First-principles data

crystal, symmetry, case, theory, calculated band gap [eV], experimental value
Hf3ZrO8, P-4m2, -, HSE06@PBE, 6.44, -
ZrO2 (zirconia), P4_2/nmc, -, GW (G0W0 from PBE), 5.51, band gap 5.8 eV (tetragonal)
TiV, I41/amd, -, DFT (LDA), 0.00, -
BaBiO2Br, I4mm, +2% uniaxial strain along [110], HSE06@PBE, 2.84, -
TiAsCl, P3m1, +1% biaxial strain in the (0001) plane, DFT-HSE06, 1.37, -
SiGeN2O, P2_1, -, DFT-r2SCAN, 4.44, -
Ge6STe5, P1, +1% biaxial strain in the (001) plane, HSE06@PBE, 0.72, -
SrMgF4 (strontium magnesium fluoride), P4/mmm, -, DFT-r2SCAN, 6.51, -
YMn6Sn6 (Y166), P6/mmm, on the lattice of ZrMn6Sn6, optB88-vdW, 0.00, -
C15 TaV2, -, -1% uniaxial strain along [001], DFT-PBEsol, 0.00, "unstrained TaV2 (C-15, Fd-3m): band gap 0 eV (a metal, no gap)"
CaPbS2, R-3m, -, DFT-HSE06, 2.40, -
MgZnBr4, Cmmm, -, DFT-PBEsol, 2.07, -